{"formula": "BeCd3S2Se2", "sg": "No. 160", "xc": "DFT (PBEsol)", "conduction-band effective mass [m_e]": 0.12}
{"formula": "Cu2MoO4", "sg": "No. 227", "xc": "LAK", "remark": "doubtful", "mh* (harmonic average over directions) [m_e]": 2.709}
{"formula": "Y3Se2S2", "sg": "C2/m", "xc": "DFT (PBEsol)", "formation enthalpy [eV/atom]": -2.0}
{"formula": "Co3Ni", "sg": "Pmmn", "xc": "TASK", "DOS within ~0.2 eV of EF [states/eV per atom]": 0.573, "spin polarization P close to the Fermi level [%]": -63.64, "maximum site-projected spin moment [μB]": 1.856}